Computed values

r²SCAN, against HSE06's band edges run on Li4SiTeS3 (space group Pnma), phosphorus-on-sulfur substitution (PS) finished: defect donor level below the conduction band edge = 2.18 eV, energy of the defect's acceptor level (E_VBM = 0) = 1.34 eV, distance of the deepest charge transition level from the closer band edge = 1.34 eV